Computed values

Calculations on YZr2N3 (space group I4/mmm) (+0.5% biaxial strain in the (001) plane) with PBEsol yield a lowest q = 0 optical phonon frequency ν_opt (minus sign if imaginary) of 176.9 1/cm.
With GFN1-xTB (tight binding), we obtain for TaTi3C2N2 (space group I4/mmm) a lowest q = 0 optical phonon frequency ν_opt (minus sign if imaginary) of 145.3 1/cm.